ordered CuIn0.5Ga0.5S2 [I-4, tetragonal] / r2SCAN meta-GGA / frequency of the highest polar LO mode: 365 cm⁻¹
AlBi2Se2BrCl4 [P-1, triclinic] / HSE06 hybrid DFT / high-frequency dielectric constant: 5.49 / optical refractive index: 2.34 / n_max − n_min: 0.543 / sub-gap reflectivity R: 0.161 / electronic polarizability αe: 39.6 Å³ per formula unit